DFT results

MoTiZr$_{3}$C$_{5}$ (#8), neutral vacancy on the carbon sublattice ($\mathrm{V_{C}}$) (site 5 of 5), 30-atom cell, μ$_{i}$ = μ$_{i}$(pure element) by WC (remark: doubtful: it includes the strain energy of another functional's geometry) -> defect formation enthalpy ΔH$_{f}$ -0.51 eV
Al$_{3}$Ga$_{3}$P$_{5}$Sb (#8), neutral interstitial aluminum ($\mathrm{Al_{i}}$), 36-atom cell, μ$_{i}$ = μ$_{i}$(pure element) by MS0 (remark: doubtful: it includes the strain energy of another functional's geometry) -> defect formation enthalpy ΔH$_{f}$ 3.53 eV
BiAg$_{3}$Se$_{4}$ (#31), neutral vacancy on the silver sublattice ($\mathrm{V_{Ag}}$) (site 1 of 2), 32-atom cell, μ$_{i}$ = μ$_{i}$(pure element) by BEEF-vdW (remark: doubtful: it includes the strain energy of another functional's geometry) -> defect formation enthalpy ΔH$_{f}$ 0.13 eV
K2AgCuF6 (I4/mmm), neutral Cu interstitial, 30-atom cell, from the pure elements by optB88-vdW (remark: doubtful: it includes the strain energy of another functional's geometry) -> defect formation enthalpy ΔH$_{f}$ 1.18 eV
Ti4SnN2O (P-6m2), neutral Ti vacancy (3-fold site), 32-atom cell, from the pure elements by hybrid DFT (HSE06) (remark: doubtful: it includes the strain energy of another functional's geometry) -> defect formation enthalpy ΔH$_{f}$ 1.87 eV
cubic K3Bi (Fm-3m), neutral Cu interstitial, 32-atom cell, K-rich by DFT (r2SCAN) (remark: doubtful) -> defect formation enthalpy ΔH$_{f}$ 1.97 eV
Mg$_{2}$Si (#129), neutral magnesium antisite on the silicon site ($\mathrm{Mg_{Si}}$), supercell of 24 atoms, under magnesium-rich conditions by DFT-PBEsol -> defect formation enthalpy ΔH$_{f}$ 1.15 eV
W$_{2}$VGeSi$_{5}$ (#107), neutral silicon antisite on the germanium site ($\mathrm{Si_{Ge}}$), 36-atom cell, μ$_{i}$ = μ$_{i}$(pure element) by OFR2 (remark: doubtful: it includes the strain energy of another functional's geometry) -> defect formation enthalpy ΔH$_{f}$ -0.49 eV
AuPd$_{2}$Mn (#123), neutral vacancy on the palladium sublattice ($\mathrm{V_{Pd}}$), 32-atom cell, μ$_{i}$ = μ$_{i}$(pure element) by DFT-PBEsol -> defect formation enthalpy ΔH$_{f}$ 1.64 eV
Al$_{3}$PdTa$_{2}$ (#194), neutral aluminum antisite on the palladium site ($\mathrm{Al_{Pd}}$), 36-atom cell, μ$_{i}$ = μ$_{i}$(pure element) by DFT (r2SCAN) -> defect formation enthalpy ΔH$_{f}$ 1.27 eV
Al8PAs7 (R3), neutral Al vacancy (site 2 of 4), 64-atom cell, from the pure elements by MACE-MPA-0 (machine-learned potential) -> defect formation enthalpy ΔH$_{f}$ 2.47 eV
Ag$_{3}$Mg$_{4}$Ge (#166), neutral vacancy on the silver sublattice ($\mathrm{V_{Ag}}$) (14-fold site), 32-atom cell, μ$_{i}$ = μ$_{i}$(pure element) by DFT-PBEsol -> defect formation enthalpy ΔH$_{f}$ 0.53 eV
In$_{2}$ZnZr$_{3}$ (#123), neutral interstitial hydrogen ($\mathrm{H_{i}}$), 24-atom cell, μ$_{i}$ = μ$_{i}$(pure element) by MACE-MPA-0 (machine-learned potential) -> defect formation enthalpy ΔH$_{f}$ -0.06 eV
Ta$_{2}$AlLaO$_{8}$ (#8), neutral interstitial aluminum ($\mathrm{Al_{i}}$), 24-atom cell, μ$_{i}$ = μ$_{i}$(pure element) by hybrid DFT (HSE06) (remark: doubtful: it includes the strain energy of another functional's geometry) -> defect formation enthalpy ΔH$_{f}$ 1.81 eV
Rh$_{2}$Ti$_{2}$Y (#139), neutral vacancy on the rhodium sublattice ($\mathrm{V_{Rh}}$), 25-atom cell, μ$_{i}$ = μ$_{i}$(pure element) by DFT (r2SCAN) -> defect formation enthalpy ΔH$_{f}$ 3.65 eV
InGaPSb (I212121), neutral Sb-on-P antisite, 32-atom cell, from the pure elements by r2SCAN+D3(BJ)+SOC (remark: doubtful: it includes the strain energy of another functional's geometry) -> defect formation enthalpy ΔH$_{f}$ 0.52 eV